Calculated properties

crystal & symmetry & system & functional & remark & result & experimental value \\
\hline
ZrCoGa intermetallic & P-62m & - & vdW-DF-cx & - & computed electronic band gap 0.00 eV & - \\
VPt4SSe9 & P3m1 & Sb substituting for Se (site 8 of 9), 1 in 27 & r2SCAN+D3(BJ) & doubtful: the cells may differ in a second way, such as a distortion that only some of them made, so their differences needn't come from the stated change & substitutional energy 0.49 eV & - \\
ZnCuCr4Se8 (zinc copper chromium selenide) & F-43m & - & PET-OMat-S (machine-learned potential) & - & E_f -0.54 eV/atom & - \\
Li2TlCl3 (lithium thallium chloride) & Immm & - & HSE06 & - & E_f -1.65 eV/atom & - \\
KNiAu3C6N6 & P312 & - & vdW-DF2 & - & maximum local spin moment 1.590 μ_B & - \\
CaPt3P (calcium platinum phosphide) & Pm & - & r²SCAN & - & a 4.012 Å; unit cell dimension b 4.012 Å; lattice constant c 5.426 Å & - \\
Pd2InGa & P4/mmm & - & vdW-DF-cx & doubtful: it includes the strain energy of another functional's geometry & E_f -0.55 eV/atom & - \\
LaAlGe2 (lanthanum aluminum germanide) & Cmcm & (001) surface, 4.7 Å slab & HSE06 & doubtful & density of states N(E) averaged over approximately E_F ± 0.2 eV 0.284 states/eV per atom & - \\
Ti2Nb2CN3 & C2/m & (010) surface, 7.6 Å film & PBEsol & - & surface energy 3.01 J/m2 & - \\
SrLa2O4 (strontium lanthanum oxide) & Cmcm & barium replacing lanthanum, doped with 25% barium & PBEsol+D3 & doubtful: the cells may differ in a second way, such as a distortion that only some of them made, so their differences needn't come from the stated change & computed widest band gap in the vicinity of the Fermi level 2.347 eV; computed HOMO-LUMO gap 0.000 eV & - \\
TiMnIrZn & F-43m & (110) surface, 8.5 Å film & LDA & doubtful: it includes the strain energy of another functional's geometry & surface energy 2.20 J/m2 & - \\
Y5Ir2Pb intermetallic & Fmmm & neutral iridium vacancy defect (site 2 of 2), supercell size: 32 atoms & r²SCAN & - & avg. 1NN radial relaxation around the defect (+ outward, − inward) 0.072 Å; largest displacement of a host atom 0.126 Å & - \\
C4CdHgN4Se4 & P1 & sulfur replacing selenium, site fraction 1/8 & vdW-DF3-opt1 & - & computed widest band gap in the vicinity of the Fermi level 2.170 eV; computed HOMO-LUMO gap 2.170 eV & - \\
B8 MgTe & - & iron replacing magnesium, site fraction 1/36 & r2SCAN+rVV10 & - & net spin magnetisation per cell 4 μ_B; maximum local spin moment 3.517 μ_B & - \\
CdF2 (cadmium fluoride) & P4_2/mnm & - & HSE06 & - & computed electronic band gap 4.98 eV & CdF2 (cubic fluorite, Fm-3m): band gap 8.0 eV \\
MoSeTe & Imm2 & freestanding sheet, 2-layer slab & r2SCAN+rVV10+SOC & - & CBM depth below vacuum 4.03 eV & - \\
Ru5Si3 (ruthenium silicide) & P6_3/mcm & neutral silicon vacancy defect, Si-rich case, periodic cell with 32 atoms & PET-MAD-S 1.6 (machine-learned potential) & - & E_form 2.93 eV & - \\
TlTe (thallium telluride) & C2/c & - & HSE12 & doubtful & density of states N(E) averaged over approximately E_F ± 0.4 eV 0.210 states/eV per atom & - \\
V4W5 intermetallic & C2/m & (010) surface, 8.6 Å slab & HSE06 & - & work function φ 4.91 eV & - \\
Ta2WMn intermetallic & P4/mmm & (110) surface, 8.8 Å slab & PBEsol & - & mean distance to the closest neighbouring atom 2.600 Å; distance between the top and bottom atomic planes of the slab 6.601 Å; minimum nearest-neighbour distance 2.490 Å & - \\
GeInS3 & C2/m & freestanding sheet, 2-layer slab & r2SCAN+D3(BJ) & - & cleavage energy E_cl 0.30 J/m2 & - \\
ScRuPtSn intermetallic & I-4m2 & neutral platinum-on-tin antisite, 32-atom host supercell, chemical potentials taken from the elemental phases & SevenNet-0 (machine-learned potential) & - & E_form 0.41 eV & - \\
Zr3RuO & Cmcm & (110) surface, 9.4 Å film & HSE06 & - & computed electronic band gap 0.00 eV & - \\
Ca2HfO4 (calcium hafnium oxide) & Pbam & - & HSE06 & - & computed widest band gap in the vicinity of the Fermi level 5.466 eV; computed HOMO-LUMO gap 5.466 eV & - \\